First-principles data

DFT-r2SCAN run on Ca5Au4Zn (P4/mmm) finished: width of hyperbolic range = 0.00 eV, mean interband ε2 from 800 to 2500 nm = 7.1
DFT-r2SCAN run on TaCoP (P21/m) finished: formation energy = -0.8 eV/atom
r2SCAN+rVV10 run on K2Sc2HfTe6 (C2/m) finished: electrons per atom (filled shells, Te 5p) = 4.7, band centre from the valence band top (filled shells, Te 5p) = -2.37 eV
DFT-r2SCAN run on Ta5B2As (I4/mcm) finished: shear modulus = 168 GPa, Young's modulus = 414 GPa, Poisson ratio = 0.23, density = 14.8 g/cm³, hydrostatic bulk modulus = 255 GPa, universal anisotropy index = 0.07